Calculated properties

| Crystal | Symmetry | Theory | Density ρ [g cm⁻³] | ΔE vs. competing phases [meV per atom] | Crystal binding energy relative to isolated atoms [eV per atom] | Density of states at the Fermi energy [per eV per atom] | measured |
|---|---|---|---|---|---|---|---|
| ε-Ag3Sn | Pmmn | r2SCAN meta-GGA | 9.74 | 19 | 2.94 | 0.26 | density 9.93 g/cm³ (Cu3Ti type (oP8)) |